First-principles data

r2SCAN gives Ru substituting for Mo (Ru_Mo) in orthorhombic molybdenum diphosphide (MoP2) [Cmc21] (1 out of 12) a ΔE_sub of 0.78 eV. PBEsol predicts that K substituting for La (K_La) in monoclinic La2Fe2Al2C [C2/m] (1 out of 8) has a ΔE_sub of 3.01 eV. rVV10 gives Y substituting for Ti (Y_Ti) in 1T-titanium(IV) sulfide [P-3m1] (1 out of 9) a ΔE_sub of -0.18 eV. HSE06 predicts that Al substituting for Ga (Al_Ga) in tetragonal Sc2ZnGa [P4/mmm] (1 out of 8) (remark: doubtful: it includes the strain energy of another functional's geometry) has a ΔE_sub of 0.33 eV. PBEsol predicts that Br substituting for Cl (Br_Cl) in cubic thallium manganese chloride (1 out of 18) has a ΔE_sub of 0.39 eV. PBEsol predicts that As substituting for S (site 1 of 2) in PbSnSSe [Cm] (1 in 9) (remark: doubtful) has a ΔE_sub of 1.08 eV. rVV10 predicts that vanadium substituting for Mo (next to 2 S, 3 Se and 1 Te) in monoclinic Mo4S2Se5Te [Pm] (1 out of 16) has a ΔE_sub of -0.06 eV. HSE06 predicts that Ag substituting for Rh (Ag_Rh) in monoclinic YRhBi2 [C2/m] (1 out of 8) (remark: doubtful: the cells may differ in a second way, such as a distortion that only some of them made, so their differences needn't come from the stated change) has a ΔE_sub of 0.72 eV. PBEsol predicts that Zr substituting for Hf (Zr_Hf) in tetragonal Mg2HfIn [P4/mmm] (1 out of 8) has a ΔE_sub of -0.47 eV. r2SCAN gives Ti substituting for vanadium (Ti_V) in cubic VMo3 [Fm-3m] (1 out of 8) a ΔE_sub of -0.06 eV. r2SCAN+rVV10 gives In substituting for Ca (In_Ca) in cubic CaAgRhH6 [F-43m] (1 out of 8) a ΔE_sub of 4.60 eV. r2SCAN+rVV10 predicts that Ag substituting for Co (Ag_Co) in tetragonal Co2HfSi2 [I4/mmm] (1 out of 10) has a ΔE_sub of 2.62 eV. SOGGA predicts that In substituting for Zr (In_Zr) (6-fold site) in hexagonal zirconium monoxide (1 out of 18) (remark: doubtful: it includes the strain energy of another functional's geometry) has a ΔE_sub of 4.04 eV. HSE06 predicts that Rh substituting for Mg (Rh_Mg) in magnesia (MgO) (1 out of 27) (remark: doubtful: it includes the strain energy of another functional's geometry) has a ΔE_sub of 5.20 eV. PBEsol gives Pb substituting for In (Pb_In) (site 4 of 4) in trigonal AuAgIn [P3m1] (1 out of 16) (remark: doubtful) a ΔE_sub of 0.58 eV. r2SCAN+rVV10 predicts that I substituting for Te (I_Te) (site 1 of 3) in rhombohedral Zn7S4Te3 [R3m] (1 out of 9) (remark: doubtful: it includes the strain energy of another functional's geometry) has a ΔE_sub of 1.18 eV. SCAN+rVV10 predicts that Zr substituting for Sn (Zr_Sn) in L12 Ni3Sn (1 out of 8) (remark: doubtful: it includes the strain energy of another functional's geometry) has a ΔE_sub of -1.12 eV. HSE06 predicts that Zr substituting for Ti (Zr_Ti) (site 2 of 3) in rhombohedral Ti5Al2N3 [R-3m] (1 out of 20) has a ΔE_sub of 0.56 eV. PBEsol gives Se substituting for Mg (Se_Mg) in tetragonal magnesium aluminum oxide (MgAl2O4) [I41/amd] (1 out of 4) a ΔE_sub of 7.74 eV. r2SCAN predicts that Cl substituting for O (next to 3 Ir) in TiIr3O8 [R-3] (1 in 16) has a ΔE_sub of 2.87 eV. PET-MAD-S 1.6 (machine-learned potential) predicts that Hf substituting for Zr in Zr6PtPd [Pm-3] (1 in 24) has a ΔE_sub of 0.06 eV. SOGGA gives Y substituting for W in NiWO4 [P2/c] (1 in 4) (remark: not the ground state; doubtful: it includes the strain energy of another functional's geometry) a ΔE_sub of -0.44 eV. MACE-MPA-0 (machine-learned potential) gives Si substituting for Sb (Si_Sb) (3-fold site) in monoclinic BaSb3 [C2/m] (1 out of 24) a ΔE_sub of 0.75 eV. r2SCAN predicts that In substituting for Sc (In_Sc) (8-fold site) in hexagonal Sc5Ge3 [P63/mcm] (1 out of 20) has a ΔE_sub of 1.82 eV. r2SCAN+rVV10 predicts that Co substituting for Hg (Co_Hg) in wurtzite-stannite Cu2HgSiS4 (1 out of 4) has a ΔE_sub of -0.41 eV. MACE-MPA-0 (machine-learned potential) predicts that a Fe substitutional (Fe_Ru) in ruthenium metal (Ru) (1 out of 36) has a ΔE_sub of 0.30 eV. r2SCAN predicts that S substituting for C (S_C) in rhombohedral Ti2RhC [R-3m] (1 out of 7) has a ΔE_sub of -0.05 eV. HSE06 predicts that Ge substituting for N (Ge_N) (4-fold site) in monoclinic LaTaN2O [P21/m] (1 out of 12) has a ΔE_sub of 4.52 eV. HSE06 predicts that Y substituting for Sr (Y_Sr) in tetragonal SrCaBi6 [P4/mmm] (1 out of 4) has a ΔE_sub of 0.14 eV. N12 predicts that S substituting for Sb (S_Sb) in Th3P4-type Th3Sb4 (1 out of 16) (remark: doubtful) has a ΔE_sub of -1.01 eV. r2SCAN gives Ge substituting for As (Ge_As) in hexagonal Ta4C2SbAs [P-6m2] (1 out of 4) a ΔE_sub of 0.64 eV. PBEsol gives As substituting for Te (As_Te) (site 2 of 3) in triclinic SnSiTe3 [P-1] (1 out of 18) (remark: doubtful) a ΔE_sub of 0.83 eV.